With r2SCAN+D3(BJ), we obtain for HfMo2S8 (space group P-3m1) a hole mass (harmonic mean over directions) of 0.717 m_e. With DFT (r2SCAN), we obtain for Al3AsGa2Sb4 (space group Cm) a formation energy of -0.29 eV/atom. Calculations on CuF6Rh (space group P-31c) with hybrid DFT (HSE06) yield a computed band gap of 0.97 eV. Calculations on Mg2Pb2SSe3 (space group P3m1) with hybrid DFT (HSE06) yield a computed band gap of 1.77 eV. With M06-HF, we obtain for Cu2S2Se2SnZn (space group C2) a computed band gap of 6.38 eV. With r2SCAN+D3(BJ), we obtain for C20H17N3O3 (space group P1) (remark: doubtful) a mean electron effective mass of 4.55 m_e. Calculations on NNp (space group P6_3/mmc) with DFT (r2SCAN) (remark: doubtful) yield a volume of 15.7 Å³/atom. Calculations on Al6BGaN8 (space group P3m1) with DFT (r2SCAN) yield a mean electron effective mass of 0.33 m_e.